With GGA-PBEsol, we obtain for a Fe<sub>2</sub>AlB<sub>2</sub>(100) slab (P4/mbm) (8.3 Å thin film) a total magnetic moment per atom of 0.37 μ_B/atom.
Calculations on Ir<sub>4</sub>Sb<sub>4</sub>SeS<sub>3</sub> (R3) with revTPSS (remark: doubtful: it includes the strain energy of another functional's geometry) yield an enthalpy of mixing ΔH<sub>mix</sub> from the P213 end members IrSbSe and IrSbS of 8.277 meV/atom.
With LDA, we obtain for a substitutional zinc impurity at the sodium site (ZnNa) in Na<sub>2</sub>CS<sub>3</sub> (sodium thiocarbonate) (C2/c) (1 out of 12) (remark: doubtful: it includes the strain energy of another functional's geometry) a substitution energy E<sub>sub</sub> of 1.59 eV.
With r²SCAN, we obtain for an In<sub>2</sub>AlPAs<sub>2</sub>(10-10) slab (P-3m1) (10.0 Å thin film) an average nearest-neighbor distance ⟨d<sub>NN</sub>⟩ of 2.557 Å, a vertical distance between the film's topmost and bottommost nuclei of 9.690 Å and a shortest nearest-neighbor distance of 2.430 Å.
Calculations on a substitutional cadmium impurity at the zinc site (CdZn) in Ir<sub>3</sub>Zn (I4/mmm) (1 out of 8) with HSE yield an average DOS within approximately ±0.4 eV of the Fermi level of 0.433 states/eV per atom.
Calculations on a substitutional antimony impurity at the niobium site (SbNb) in cubic perovskite BaNbO<sub>3</sub> (Pm-3m) (1 out of 8) with r²SCAN (remark: doubtful: the k-mesh, or the interpolation on it, may be too coarse) yield an average DOS within approximately ±0.4 eV of the Fermi level of 0.312 states/eV per atom.
With vdW-DF-C09, we obtain for the (101) surface of CoSn2 (I4/mcm) (8.2 Å film) a vacuum work function of 4.21 eV.
Calculations on a neutral tantalum-site vacancy (VTa) in TiTa<sub>2</sub>AlC<sub>2</sub> (P6<sub>3</sub>/mmc) (48-atom supercell, referenced to the pure elements) with MACE-MPA-0 (machine-learned potential) yield an energy of formation of 4.26 eV.
With PBEsol+SOC, we obtain for a B2 zirconium cobalt(110) slab (Pm-3m) (6.7 Å thin film) (remark: not the ground state) a total magnetic moment per atom of 0.04 μ_B/atom.
Calculations on a Ta<sub>3</sub>W<sub>2</sub>Mo<sub>3</sub>(010) slab (Immm) (4.5 Å thin film) with r2SCAN+SOC (remark: doubtful: it includes the strain energy of another functional's geometry) yield a surface energy of 3.11 J m-2.
Calculations on a Ta<sub>2</sub>SnO<sub>6</sub>(110) slab (C2/m) (3.5 Å thin film) with HISS+SOC (remark: doubtful: the cell's symmetry or starting geometry may have kept it from a lower structure) yield a calculated E<sub>g</sub>^dir of 4.021 eV.
Calculations on a BaCaPb(101) slab (P4/nmm) (8.9 Å thin film) with HISS yield an IP of 3.79 eV.
With r²SCAN, we obtain for a substitutional lead impurity at the antimony site (PbSb) in BaRh<sub>2</sub>Sb (R-3m) (1 out of 8) an a-axis lattice constant of 4.533 Å, a c-axis length of 16.79 Å, a mean distance between the dopant and its 6 nearest neighbours of 2.696 Å and a per-atom volume change ΔV/V<sub>0</sub> of 0.661 %.
With SevenNet-0 (machine-learned potential), we obtain for a substitutional rhenium impurity at the silicon site (ReSi) in Co<sub>2</sub>HfSi<sub>2</sub> (I4/mmm) (1 out of 10) a substitution energy E<sub>sub</sub> of 2.24 eV.
With vdW-DF2, we obtain for V<sub>2</sub>GeO<sub>6</sub> (C2/m) an average DOS within approximately ±0.2 eV of the Fermi level of 0.558 states/eV per atom, an electron spin polarization in an energy window around E<sub>F</sub> of 99.07 % and a largest on-site spin moment of 0.968 μB.
Calculations on Pb substituting for Zn in ZnO (F-43m) (6.25% Pb) with DD-PBE0 yield a calculated widest band gap in the vicinity of the Fermi level of 2.717 eV and a calculated energy of the lowest unoccupied state relative to the highest occupied state of 2.717 eV. As measured, undoped ZnO (zinc blende, F-43m) has a band gap of 3.27 eV.
Calculations on a neutral aluminum-on-molybdenum antisite (AlMo) (8-fold site) in TaWMo<sub>4</sub>Al<sub>2</sub> (R-3m) (simulation box of 32 atoms) with HSE yield an average DOS within approximately ±0.4 eV of the Fermi level of 0.678 states/eV per atom.
Calculations on a substitutional titanium impurity at the scandium site (TiSc) in SrScSb (I4/mmm) (1 out of 10) with GGA-PBEsol yield an average DOS within approximately ±0.4 eV of the Fermi level of 0.984 states/eV per atom, an electron spin polarization in an energy window around E<sub>F</sub> of 13.43 %, a net spin magnetisation per cell of 7.154 μB and a largest on-site spin moment of 1.529 μB.
Calculations on a substitutional iron impurity at the manganese site (FeMn) in Mn<sub>3</sub>Co<sub>8</sub>Si<sub>5</sub> (Pm-3m) (1 out of 6) with r²SCAN yield an average DOS within approximately ±0.4 eV of the Fermi level of 0.210 states/eV per atom, an electron spin polarization in an energy window around E<sub>F</sub> of 91.37 %, a net spin magnetisation per cell of 35 μB and a largest on-site spin moment of 3.316 μB.
Calculations on a substitutional sulfur impurity at the oxygen site (SO) (next to 2 As and 1 Ru) in RuAsO<sub>4</sub> (I4<sub>1</sub>md) (1 out of 16) with HSE yield an average DOS within approximately ±0.4 eV of the Fermi level of 0.191 states/eV per atom.
With r²SCAN, we obtain for AlInGaTe<sub>3</sub> (C2/m) an average distance from In to its 6 nearest neighbors of 3.080 Å and an average distance from Al to its 6 nearest neighbors of 2.913 Å.
Calculations on a neutral calcium-on-barium antisite (CaBa) in BaSr<sub>2</sub>CaSe<sub>4</sub> (P2/m) (32-atom supercell, referenced to the pure elements) with r²SCAN yield an energy of formation of 0.08 eV.
With r²SCAN, we obtain for a slab model of the (10-10) surface of Sc<sub>3</sub>Ru<sub>2</sub>Ir (approx. thickness: 8 Å, orientation: {211} (parent cubic basis), substitution: Co for outermost Ir) an average DOS within approximately ±0.2 eV of the Fermi level of 0.527 states/eV per atom, an electron spin polarization in an energy window around E<sub>F</sub> of -5.72 % and a largest on-site spin moment of 1.693 μB.
With HSE, we obtain for a neutral lead-site vacancy (VPb) (site 1 of 3) in Pb<sub>4</sub>Sn<sub>4</sub>Se<sub>3</sub>Te<sub>5</sub> (Cm) (simulation box of 32 atoms) a calculated widest band gap in the vicinity of the Fermi level of 0.414 eV and a calculated energy of the lowest unoccupied state relative to the highest occupied state of 0.126 eV.
With MACE-MPA-0 (machine-learned potential), we obtain for Ca<sub>2</sub>CdAuZn<sub>4</sub> (Pm) an enthalpy of mixing ΔH<sub>mix</sub> from the Cmcm end members CaAuZn<sub>2</sub> and CaCdZn<sub>2</sub> of 9.489 meV/atom.
With GGA-PBEsol, we obtain for Hf<sub>4</sub>Zn<sub>2</sub>In<sub>5</sub> (P2/m) a calculated bandgap of 0.00 eV.
With GGA-PBEsol, we obtain for HfZrSe3 (R-3) a formation energy from the elements of -1.35 eV/atom.
Calculations on a substitutional chlorine impurity at the sulfur site (ClS) in ordered CdS<sub>0.25</sub>Te<sub>0.75</sub> (Pmm2) (1 out of 4) with AM05 (remark: doubtful: it includes the strain energy of another functional's geometry) yield a substitution energy E<sub>sub</sub> of 0.43 eV.
Calculations on a neutral Mo vacancy in Mo3Ni2N (P4132) (24-atom cell, from the pure elements) with LDA (remark: doubtful: it includes the strain energy of another functional's geometry) yield an energy of formation of 3.00 eV.
With DD-r2SCANH, we obtain for Na<sub>2</sub>AgSbCl<sub>6</sub> (R3) a calculated widest band gap in the vicinity of the Fermi level of 4.496 eV and a calculated energy of the lowest unoccupied state relative to the highest occupied state of 4.496 eV.
With GGA-PBEsol, we obtain for an ordered Hg<sub>0.75</sub>Zn<sub>0.25</sub>S(010) slab (Cm) (10.1 Å thin film) an IP of 5.64 eV.
Calculations on Hf<sub>6</sub>Zr<sub>2</sub>Mn (P-62m) with TM yield an average DOS within approximately ±0.4 eV of the Fermi level of 1.151 states/eV per atom.